crystal, symmetry, case, functional, remark, result
YTi2Co2, I4/mmm, "(100) surface, 8.2 Å film", HSE06, doubtful: it includes the strain energy of another functional's geometry, surface energy σ 1.85 J m⁻²
IrRu5, "P-62m, #189", "neutral ruthenium vacancy (next to 2 Ir and 10 Ru), 36-atom cell, Ir-rich", PBEsol, -, formation energy E_f 2.79 eV
WMo2Ge4Si2, Fmm2, "(110) surface, 8.0 Å film", r²SCAN, -, average nearest-neighbor distance 2.499 Å; slab thickness between the outermost nuclei 7.603 Å; minimum interatomic distance 2.328 Å
AtIN2Zr2, "C2/c, #15", -, HSE06+D3, -, computed E_gap 1.90 eV
Rb2LiRhBr6, P-3m1, "(10-10) surface, 6.3 Å film", HSE06, -, average nearest-neighbor distance 2.703 Å; slab thickness between the outermost nuclei 3.948 Å; minimum interatomic distance 2.496 Å
(101) Co2MgZr3 surface, "P4/mmm, #123", 11.8 Å film, HSE06, -, average DOS within approximately ±0.2 eV of the Fermi level 0.479 states/eV per atom; spin polarisation near the Fermi level 25.94 %; largest local spin magnetic moment μ_spin 1.683 μ_B
NbO4V, "P2/c, #13", "fluorine atom occupying an oxygen lattice site (next to 2 Nb and 1 V), 1 in 16", HSE06, -, substitution energy E_sub -0.16 eV
GdMn2Si2, "I4/mmm, #139", -, SOGGA, doubtful: it includes the strain energy of another functional's geometry, ΔHf -0.69 eV/atom
Al2Cu3Zn, "Imma, #74", "neutral copper vacancy (14-fold site), 24-atom cell", r2SCAN+D3(BJ), -, average DOS within approximately ±0.4 eV of the Fermi level 0.180 states/eV per atom
(110) C5HfTa3W surface, "I4mm, #107", 6.7 Å film, r²SCAN, -, average DOS within approximately ±0.2 eV of the Fermi level 0.332 states/eV per atom
Ta2NbAsP2, Amm2, -, r2SCAN+D3(BJ)-ATM+SOC, doubtful: it includes the strain energy of another functional's geometry, ΔHf -0.95 eV/atom
Mo4NbP6Ta, "P-6m2, #187", "arsenic atom occupying a phosphorus lattice site (next to 3 Mo and 3 Ta), 1 in 18", rev-vdW-DF2, -, average DOS within approximately ±0.4 eV of the Fermi level 0.449 states/eV per atom